Compound	Symmetry	Case	Method	Remark	mh* (harmonic average over directions) [m₀]
cubic Cs2NiF6	Fm-3m	-	LDA	-	2.927
triclinic As4SO7	P-1	at a pressure of 1.5 GPa	SOGGA	-	1.248
cubic In4SnTe4	Pa-3	-	rev-vdW-DF2	-	0.191
monoclinic C2H12F6N6Ti	C2/m	biaxial ε∥ = +1.2%, (001) plane	r²SCAN+rVV10	doubtful	2.212